r2SCAN with HSE06 band edges predicts that the point defect Si(Ga) in Ga₃Fe [P4₂/mnm, no. 136] (8j, frac. coords. 0.34 0.34 0.26) has an unpaired electron number in the q = +1 state of 0.00 and an unpaired electron number in the q = 0 state of 1.

r2SCAN+rVV10 gives the (001) surface plane of BiAl₂Sb [I4̄2d, no. 122] (outermost layer half a layer of Al, subsurface BiSb, from the bulk band edges) an ionisation energy of 4.9 eV.

r2SCAN+rVV10 with HSE06 band edges predicts that the point defect Na(Hg) in HgAg₂I₄ [P4̄2m, no. 111] (remark: further charges may be stable) has an unpaired electron number in the q = 0 state of 1 and an unpaired electron number in the q = -1 state of 0.00.

r2SCAN meta-GGA predicts that the (101) surface plane of SnZr₈ [I4/mmm, no. 139] (outermost layer Zr₂Sn, subsurface 3 Zr) has an E_vac − E_F of 3.8 eV.

r2SCAN+rVV10 with HSE06 band edges predicts that the point defect V(Ba) in AgLaBaSe₂S [Cmcm, no. 63] has an unpaired electron number in the q = -1 state of 1 and an unpaired electron number in the q = -2 state of 0.00.

r2SCAN meta-GGA predicts that the (101̄0) surface plane of IrBa₂O₆ [P6₃mc, no. 186] (outermost layer half a layer of Ba, subsurface O) has a surface energy σ of 0.6 J m-2.

r2SCAN meta-GGA gives the neutral point defect V(O) (on the site with bonds of Zr 2.03, Hf 2.13, Zr 2.16 Å) in ordered ferroelectric ZrHfO₄ (neutral) (remark: this method missed its lab check) a formation energy with respect to 1/2 O₂ in the gas phase of 6.69 eV.

r2SCAN+U predicts that a substitutionally disordered alloy of Ta₂V₀.₇₅Ni₀.₂₅O₆ [P4₂/mnm, no. 136] has a mixing energy of 0.4 meV/atom, a symmetric Margules parameter W of 0.021 eV per shared site, a D_calc of 8.17 g/cm3 and a (V − V_Vegard)/V_Vegard of 0.0 %.

r2SCAN+rVV10 gives the (130) surface plane of Ba₇TeSe₅ [Cmcm, no. 63] (outermost layer BaTe (out of BaTeSe₂), subsurface 2 Ba, 2 Se (out of BaTeSe₂) and 2 Ba) an E_vac − E_F of 2.0 eV.

r2SCAN+rVV10 with HSE06 band edges predicts that the point defect Te(Zn) in ZnCdTe₂ [P3m1, no. 156] (remark: further charges may be stable) has a zero-phonon line for hole capture in charge state -2 of 1.08 eV, a structural relaxation energy after a defect of charge -2 captures a hole of 0.40 eV, an average phonon energy for hole capture in charge state -2 of 8 meV, a Huang–Rhys factor (lower bound) for hole capture in the -2 charge state of 47.3, a classical barrier for nonradiative hole capture in charge state -2 of 0.29 eV and an emission peak energy for radiative hole capture in charge state -2 of 0.68 eV.

r2SCAN meta-GGA gives Ni₅O₁₂As₂ [C2/m, no. 12] a formation energy of -1.1 eV/atom.

r2SCAN meta-GGA predicts that the (013) surface of MnAlGe [Pnma] (ending in MnAlGe over MnAlGe) has a displacement of surface aluminum atoms away from the middle of the slab of 0.13 Å and a displacement of surface manganese atoms away from the middle of the slab of -0.01 Å.

r2SCAN meta-GGA predicts that the (110) surface plane of Na₂SrMgP₂O₈ [C2/c, no. 15] (outermost layer O (out of NaPO₂), subsurface O, NaPO, NaPO (out of NaPO₂) and O) has an occupied surface-state energy referenced to the valence band top of 1.08 eV, an onset of empty surface states below the bulk CB edge of 0.94 eV and an isotropic surface stress f (tensile positive) of 0.6 N/m.

r2SCAN meta-GGA predicts that the (001) surface of ScHf3Si4 [Pm] (ending in Hf over Si, Si, Hf and Hf) has an E_vac − E_F of 2.8 eV.

r2SCAN meta-GGA gives the neutral point defect V(Ni) in NiSc₃C₄ [Immm, no. 71] (Ni-rich) a defect formation energy without geometry optimisation of 3.28 eV and a change in total magnetization of 0.0 Bohr magnetons.

r2SCAN meta-GGA predicts that a neutral Al vacancy in AlB2 [P6/mmm] (Al-rich) has a defect formation energy of -0.7 eV.